Calculations on the point defect Cr(Al) in purple plague (Fm-3m, no. 225) (rich limits set by the pure elements or spontaneous vacancies, ignoring other compounds) with optB86b-vdW on r²SCAN geometries (remark: not checked against measurements) yield a solution energy of Cr under Au-rich conditions, relative to bulk Cr of 1.06 eV and a solution energy of Cr under Al-rich conditions, relative to bulk Cr of 1.72 eV.
Calculations on the point defect Ge(Ni) in nickel disilicide (Fm-3m, no. 225) (rich limits set by the pure elements or spontaneous vacancies, ignoring other compounds) with PBEsol on r²SCAN geometries (remark: not checked against measurements) yield a solution energy of Ge under Ni-rich conditions, relative to bulk Ge of 3.86 eV and a solution energy of Ge under Si-rich conditions, relative to bulk Ge of 2.51 eV.
Calculations on tungsten interstitial in amorphous Si3N4 (charge +4, Fermi level at mid-gap, mean over cells' lowest sites) with HSE06 on r²SCAN geometries (remark: not checked against measurements; a learned potential made the glass; the guest binds to a flaw of the glass in some cells; the glass settled further in some cells) yield a solution energy relative to a free W atom of -1.58 eV.
With RPBE on r²SCAN geometries, we obtain for the point defect Si(Ta) in AlCTa2 (P63/mmc, no. 194) (remark: not checked against measurements) a Si impurity formation energy, referenced to bulk Si and bulk Ta of 3.62 eV.
Calculations on Fe on Pd's site in Pd2Si (P-62m) (the lowest of the inequivalent sites, rich limits set by the pure elements or spontaneous vacancies, ignoring other compounds) with optB86b-vdW on r²SCAN geometries (remark: not checked against measurements) yield a solution energy of Fe under Pd-rich conditions, relative to bulk Fe of 1.39 eV and a solution energy of Fe under Si-rich conditions, relative to bulk Fe of 0.38 eV.
Calculations on the point defect Sb(Si) in tantalum disilicide (P6222, no. 180) (rich limits set by the pure elements or spontaneous vacancies, ignoring other compounds) with RPBE on r²SCAN geometries (remark: not checked against measurements) yield a solution energy of Sb under Ta-rich conditions, relative to bulk Sb of 1.26 eV and a solution energy of Sb under Si-rich conditions, relative to bulk Sb of 1.93 eV.
With r²SCAN, we obtain for the V_Nb–P complex in niobium disilicide (P6222, no. 180) (P next to 4 Nb and 9 Si, host Si displaced off the lattice sites, including the vacancy's formation, P taken from PH3 with release of H2, removed Nb referred to the pure element) (remark: not checked against measurements) a solution energy without ZPE correction of 4.69 eV and a heat of solution with zero-point correction of 4.49 eV.
Calculations on the point defect Br(i) in scandium trialuminide (Pm-3m, no. 221) (most stable site, Br takes a site of Al and pushes that atom out, Br next to 9 Al and 4 Sc, host Al displaced off the lattice sites, Br taken from Br2 gas) with RPBE on rescaled r²SCAN geometries (remark: not checked against measurements) yield a solution energy without ZPE correction of 4.20 eV and an E_sol incl. r2SCAN ZPE of 4.21 eV.
With PBEsol on r²SCAN geometries, we obtain for gold interstitial in amorphous SiO2 (charge -1, Fermi level at mid-gap, mean over cells' lowest sites) (remark: not checked against measurements; a learned potential made the glass) a dissolution energy relative to bulk Au of 3.92 eV and a solution energy relative to a free Au atom of 0.19 eV.
With r²SCAN+rVV10, we obtain for one He atom in Sc2O3 in non-crystalline form (at one cell's lowest site, centred 2.08 Å from the nearest atom of the undisturbed glass, closest contact He to O 2.51 Å) (remark: not checked against measurements; a learned potential made the glass; bonds of the glass change) an incorporation energy relative to the isolated gas species (negative if bound) of 0.26 eV and a ZPE correction to the solution energy of 0.05 eV.
With r²SCAN, we obtain for S trapped at a vacancy of Mo in Mo3Si (Pm-3n) (S next to 6 Mo and 3 Si, including the vacancy's formation, S taken from H2S with release of H2, removed Mo referred to the pure element) (remark: not checked against measurements) a solution energy without ZPE correction of 2.38 eV and a heat of solution with zero-point correction of 2.29 eV.
With r²SCAN, we obtain for Sn on Zr's site in ZrC (Fm-3m) (remark: not checked against measurements) a Sn impurity formation energy, referenced to bulk Sn and bulk Zr of 5.81 eV.